Simulation summary

PBEsol on HSE06 geometries gives an oxygen divacancy in low quartz (SiO₂) (charge -1, spin 1/2, about C2 symmetry, nucleus: Si with 3 O at 1.66 to 1.68 Å and 1 Si at 2.53 Å, 2.53 Å from the atom with the most spin, mean of 2 alike) (remark: the isotropic part lacks core polarization) a ²⁹Si isotropic hf coupling (Axx + Ayy + Azz)/3 of -483 MHz and an axial spin-dipolar term b of the ²⁹Si A-tensor (A∥ = a_iso + 2b) of -16.2 MHz. r²SCAN+rVV10 gives vacancy-compensated La-doped Pca2₁ HfO₂, La on 6.25% of cation sites and vacancies on 1.56% of O sites (zero stress, single Hf₃₀La₂O₆₃ SQS, lowest-energy unconstrained switching path found, 32 f.u. reversed) a VTS per cation of 33.44 Å^3 and a calculated energy gap (at the transition state) of 4.12 eV. dielectric-dependent range-separated hybrid r²SCAN gives Co_Se defect in a free-standing 2H-MoSe₂ monolayer a stable defect charge q (EF = midgap) of 0.00 e, a most positive stable charge state of 1 e and a minimum stable charge state of -1 e. a collision-limit estimate on CCSD(T)//PBE0-D3(BJ) predicts that the gas-phase reaction TeHMe → TeMe + H (remark: not checked against measurements; spin-orbit coupling is treated only roughly) has an upper-bound log10 k(p→∞) at 200 °C, with k in s⁻¹ of -13.8, an upper-bound log10 k(p→∞) at 300 °C, with k in s⁻¹ of -8.6 and an upper-bound log10 k(p→∞) at 400 °C, with k in s⁻¹ of -5.0. RPBE//r²SCAN+rVV10 gives initially unpassivated aluminum (111) surface with hydrogen adsorbed to an areal density of 1.2 atoms/nm² (cell area 0.83 nm²) (remark: r2SCAN+rVV10 missed its lab check on level shifts) a vacuum level relative to the Fermi level of 3.98 eV and a shift in work function (ΔΦ) caused by the surface modification of -0.04 eV. LC-ωPBE-D3(BJ)/SMD//B3LYP-D4 predicts that the aqueous cleavage of the Si-Si bond of SiH3-SiH3 (a cluster model of silicon) by NH3 (3 further explicit waters, etchant at 1 mol/L, direct path with no adduct) (remark: this method missed its lab check) has a free energy of the pre-reaction complex with respect to the isolated reactants at 25 °C of 28.3 kJ/mol, a ΔG of the intermediate vs. separated reactants (bond broken, new group bound to the center, 25 °C) of 144.9 kJ/mol, a free energy of the second transition state (2 hydrogen transfers) with respect to the isolated reactants at 25 °C of 153.0 kJ/mol and a free energy of the product complex with respect to the isolated reactants at 25 °C of -31.9 kJ/mol. PBE0-D3(BJ)//ωB97X-D3(BJ) gives dissociative electron attachment to gas-phase NbCl₅(OH₂) producing NbCl₅⁻ and H₂O (remark: not checked against measurements) a 0 K thermochemical threshold energy of -2.56 eV. hybrid DFT (HSE06) predicts that Cl on O's site next to a vacancy of Al in alpha-Al2O3 (R-3c) (charge +1, spin 1/2, about C1 symmetry, nucleus: O with 3 Al at 1.88 to 1.92 Å, with the most spin) (remark: the ground state is unsure) has a ¹⁷O isotropic hyperfine coupling constant of -73.2 MHz, an A_dip(¹⁷O) (A∥ = A_iso + 2A_dip) of -109 MHz, a nuclear quadrupole coupling constant of ¹⁷O of -10.9 MHz, an electric field gradient asymmetry parameter of 0.27, a N↑ − N↓ in the atom's Voronoi cell of 0.665 electrons and an atomic s spin population ρs (PAW sphere) of 0.014 electrons. ωB97M-V//ωB97X-D3(BJ) gives the gas-phase ion-pair formation e⁻ + SiCl3Br → SiCl2Br⁺ + Cl⁻ + e⁻ (remark: not checked against measurements) a 0 K thermochemical threshold energy of 8.77 eV. scalar-relativistic LDA predicts that the C + Cu system (two neutral atoms in free space) (lowest electronic state found, unrestricted calculation) (remark: unlike r2SCAN's) has a net number of unpaired electrons at 1.4 Å of 1 and a net number of unpaired electrons at 1.5 Å of 1. DFT (r2SCAN) predicts that an O atom (bonded to 2 Ga and 1 Zn; 2.61 Å from the defect) at an O vacancy (charge 0; the missing O was bonded to 2 In and 1 Ga; nearest metals Ga at 1.6 Å, In at 1.7 Å, In at 2.2 Å, Zn at 2.7 Å and Ga at 2.7 Å) in In-Ga-Zn oxide (amorphous, 1:3:2 metal atomic ratio) (remark: such values missed their lab check; a learned potential made the glass) has a ¹⁷O C_Q of 4.39 MHz and a quadrupolar asymmetry parameter ηQ of 0.45. DFT (LDA) predicts that the perovskite modification of BaTiO₃ ((001) layer biaxially strained by 0%, R3m space group) (remark: not checked against measurements) has a calculated energy gap of 2.13 eV.